- CaLi$_4$MgSi$_2$ in R3m, under biaxial strain of -1% in the (0001) plane: DFT-PBEsol ε$_{zz}$ (z normal to the (0001) plane) 1.833 %
- ordered Zr$_{0.5}$Ti$_{0.5}$N in R-3m, under biaxial strain of -0.8% in the (0001) plane: DFT-PBE ε$_{zz}$ (z normal to the (0001) plane) 0.646 %
- graphite (carbon) in P6$_3$/mmc, under biaxial strain of -1% in the (0001) plane: r²SCAN+rVV10 ε$_{zz}$ (z normal to the (0001) plane) -0.234 %
- ordered Mg$_{0.5}$Zn$_{0.5}$Se in R3m, under biaxial strain of -0.75% in the (0001) plane: DFT (LDA) ε$_{zz}$ (z normal to the (0001) plane) 0.561 %